Computed values

- pristine (-111) facet of m-HfO2, N atom (in C6H4N3; bonded to 2 N, and to Hf of the surface) of reacted benzotriazole (split into C6H4N3 (on Hf) and H (on O)), 0.76 nm⁻² coverage: r2SCAN+rVV10 (remark: other products may be lower) shortest N–N bond length 1.30 Å, max. N-N bond distance 1.37 Å, N–Hf bond length to the surface 2.35 Å, Δz above the uppermost heavy atom of the adsorbate-free surface 1.1 Å